First-principles data

Q: What does r2SCAN meta-GGA give for Y2PdSe (Cmcm) (remark: metallic, and in good metals electrons carry most of the heat)?
A: The bulk modulus divided by modulus of rigidity is 2.42, the longitudinal sound velocity vL is 4.51 km/s, the transverse elastic wave velocity vt is 2.33 km/s, the mean acoustic wave velocity is 2.60 km/s, the Debye temperature is 271 K and the κph,min is 0.62 W m-1 K-1.

Q: What does r2SCAN meta-GGA give for K3LiCu2F9 (P-3m1)?
A: The electron effective mass for density of states calculations is 11 m_e, the conduction band effective density of states Nc at 300 K is 8.6e+20 cm⁻³, the energy difference from the first conduction band to the next with the same spin is 0.00 eV, the effective mass (holes) is 13 m_e, the mh* (DOS) is 8.4 m_e and the 300 K effective density of valence-band states NV is 6.2e+20 cm⁻³.

Q: What does HSE06 hybrid DFT give for KMnF4·H2O (C2/c)?
A: The calculated smallest direct band-gap energy Eg,dir is 3.77 eV.

Task: estimate the r2SCAN meta-GGA result for In4GaSn (P4/mmm).
Answer: number of electrons in occupied 4p states per Ga atom 1.7, centroid of the occupied Ga 4p PDOS (EF = 0) -3.44 eV, number of electrons in occupied 5s states per Sn atom 1.6, centroid of the occupied Sn 5s PDOS (EF = 0) -6.46 eV, number of electrons in occupied 5p states per Sn atom 2.3 and centroid of the occupied Sn 5p PDOS (EF = 0) -3.03 eV

Q: What does r2SCAN+rVV10 give for tritellurium dichloride (Te3Cl2) (P21/c)?
A: The distance between the nearest tellurium and chlorine atoms is 2.53 Å and the first-neighbor distance r(Te–Te) is 2.68 Å.

Q: What does r2SCAN+rVV10 give for Sn2SbTe (I41/amd)?
A: The distance between the nearest tin and antimony atoms is 3.04 Å and the distance between the nearest tin and tellurium atoms is 3.08 Å.

Q: What does r2SCAN+U give for Ca2ZrVO6 (P21/c)?
A: The shear modulus is 94.3 GPa, the modulus of elasticity is 240 GPa, the Poisson's ratio is 0.27, the ρ_calc is 4.46 g/cm³, the B is 176 GPa and the universal anisotropy index A^U is 0.15.

Q: What does r2SCAN+rVV10 give for Rb2NbCl5F (I4mm)?
A: The ⟨V_Bader⟩(Rb) is 27.5 Å3, the ⟨V_Bader⟩(Nb) is 11.6 Å3, the ⟨V_Bader⟩(Cl) is 30.8 Å3 and the ⟨V_Bader⟩(F) is 18.8 Å3.

Q: What does r2SCAN+rVV10 give for C7H6CdN4S2 (P21/c)?
A: The electric field gradient (EFG) Vzz at cadmium nuclei is -4.82 ×10²¹ V/m² and the ηQ(Cd) is 0.90.

Q: What does r2SCAN shifted to the HSE06 gap give for Sm3AgSiS7 (P63)?
A: The n∞ is 2.57, the electronic part of the relative permittivity (εel) is 6.62, the n at 589 nm is 2.73, the long-wavelength refractive-index anisotropy is 0.043, the birefringence Δn at 589 nm is 0.059 and the Abbe value is 13.

Q: What does r2SCAN+rVV10 give for Tl3OI (P63/mmc)?
A: The E_above_hull is 0.0 meV/atom, the cohesive energy is 2.98 eV atom⁻¹, the ρ_calc is 8.80 g/cm³ and the E_form (SOC) is -0.623 eV atom⁻¹.

Task: estimate the r2SCAN meta-GGA result for Ba8Ir2Au (C2/m).
Answer: atomic volume 48.2 Å³/atom